Computed values

Calculations on the reaction [C4H10O3Si]H* + Hf(NMe2)4 → [C4H10O3Si]Hf(NMe2)3* + HNMe2 (Hf(NMe2)4 = tetrakis(dimethylamido)hafnium) at a full inhibitor layer of butyltrihydroxysilane (bound by Si(nBu)(OH)3 → SiC4H11O3* + ½ H2; 5.1 per nm²), less one molecule per cell, on clean (0001) facet of Ru (supercell area 1.57 nm², p_gas = 10 Pa) with transition-state theory on r2SCAN+rVV10 (remark: not checked against measurements; a product has no bond to the surface, and might desorb; the reference layer relaxed to a lower form; with estimated vibrations) yield a common logarithm of the net per-site reaction rate in s⁻¹ at 150 °C, competition from other reactions ignored of -10.7, a common logarithm of the net per-site reaction rate in s⁻¹ at 250 °C, competition from other reactions ignored of -9.9 and a common logarithm of the net per-site reaction rate in s⁻¹ at 350 °C, competition from other reactions ignored of -9.4.